When Al2GaPSb2 in Cm, monoclinic is calculated with DFT (PBEsol), the ⟨d⟩ from the Sb site to its 4 NNs is 2.645 Å.
When magnesium germanium nitride (MgGeN2) in R-3m, rhombohedral is calculated with r2SCAN meta-GGA (remark: doubtful), the enthalpy of formation is -0.5 eV atom⁻¹.
When hcp Re in P63/mmc (at 10 GPa) is calculated with rev-vdW-DF2, the mean density of states in a window of roughly ±0.2 eV centred on EF is 0.781 states/eV per atom.
We ran DFT (PBEsol) on B2 CoAl in Pm-3m and found that its density is 6.345 g/cm3, its average nearest-neighbor distance is 2.444 Å, its lattice constant a is 2.822 Å and its ⟨d⟩ from the Co site to its 8 NNs is 2.444 Å. As measured, CoAl (Pm-3m) has a density of 6.14 g/cm³ (B2, from lattice parameters) and a = 2.86 Å (CsCl type).